First-principles data

Q: What does DFT-r2SCAN give for Mg2Pb4Se5I [P2/m, No. 10] (closely spaced dopants)?
A: The minimum distance between the two iodine atoms is 4.131 angstrom.

Q: What does DFT-r2SCAN give for Mg2Ag2Ga2Se5I [P1, No. 1] (closely spaced dopants)?
A: The minimum distance between the two iodine atoms is 3.967 angstrom.

Q: What does DFT-PBEsol give for In4Ga4Te7I [P1, No. 1] (intermediate pair)?
A: The minimum distance between the two iodine atoms is 4.399 angstrom.